r2SCAN meta-GGA predicts that Ti2TlC (space group P63/mmc) has a formation energy of -0.69 eV/atom.